Computed values

Al<sub>4</sub>N<sub>3</sub>P (Pm), neutral interstitial F atom, 32 atoms/cell / r2SCAN / largest atomic shift in the host crystal 0.194 Å
LuLi<sub>2</sub>KSb<sub>2</sub> (P-3m1), Mg incorporated on the Li sublattice, sublattice concentration 1/18 / PET-OMAD-S (machine-learned potential) / substitution energy E<sub>sub</sub> 0.50 eV
Ag3ScAl2O6 (C2/m) / HISS (remark: doubtful: it includes the strain energy of another functional's geometry) / enthalpy of mixing ΔH<sub>mix</sub> from the R-3m end members AgAlO<sub>2</sub> and AgScO<sub>2</sub> 28.62 meV atom⁻¹
Ru<sub>5</sub>Ti<sub>4</sub>Ge(110) slab (P4/mmm), thickness t = 8.6 Å / MACE-MPA-0 (machine-learned potential) / surface energy per unit area 2.16 J/m2
CsSrBiBr6 (P312) / HSE06 / calculated largest energy gap near the Fermi level 4.509 eV / calculated occupied-unoccupied gap 4.509 eV
BaLi<sub>2</sub>O<sub>2</sub> (P-3m1) / PBEsol / lattice parameter a 3.644 Å / unit cell dimension c 5.877 Å / density ρ 4.503 g cm⁻³ / mean nearest-neighbour distance 2.044 Å / average nearest-neighbor distance around Ba (CN = 6) 2.663 Å
HfSb<sub>2</sub> (hafnium diantimonide) (I4/mcm), (101) surface, thickness t = 4.5 Å / optPBE-vdW / average DOS within approximately ±0.2 eV of the Fermi level 0.746 states/eV per atom
Pb3SSe2 (P21/m) / r2SCAN / E<sub>form</sub> -0.68 eV atom⁻¹